Crystal	Symmetry	Case	experiment	Functional	Remark	Result
hexagonal beryllium oxide (BeO)	P6222, no. 180	-	-	r2SCAN meta-GGA	-	magnetic moment 0.00 μB per atom
monoclinic FeMnF6	P21/c, no. 14	-	-	r2SCAN+U	the magnetic order is undecided	magnetic moment 0.50 μB per atom
triclinic HfScY2La3BaO12	P-1, no. 2	(2 1 -2) facet	-	r2SCAN meta-GGA	-	surface energy 1.14 J/m^2
cubic Sn2Sr6NF	Fm-3m, no. 225	-	-	G0W0 from HSE06 with spin-orbit coupling	-	E_inv (G0W0, negative for inverted bands) 0.45 eV; energy margin of the topological classification (G0W0) 0.45 eV; lasting inversion energy E_inv at the G_0W_0 level 0.45 eV
V2AuGe	I-4m2	-	-	r2SCAN meta-GGA	-	largest atom-resolved magnetic moment 2.04 μB; saturation magnetization 0.07 T; spin polarization ratio at the Fermi energy (absolute value) 30 %
monoclinic MnCuO2	C2/m, no. 12	-	-	r2SCAN+U+rVV10	-	enthalpy of formation -1.50 eV/atom
monoclinic Co5Ge	P21/m, no. 11	-	-	r2SCAN meta-GGA	-	cell volume per atom 11.3 Å³/atom
tetragonal titanium dioxide (TiO2)	P42/nnm, no. 134	-	TiO2 (phase not stated): cohesive energy = 6.62 eV per atom; TiO2 (rutile, P42/mnm): density = 4.28 g/cm³	r2SCAN meta-GGA	-	crystallographic density Dx 2.66 g/cm³; energy relative to the most stable decomposition products 318 meV atom⁻¹; E_coh 6.46 eV/atom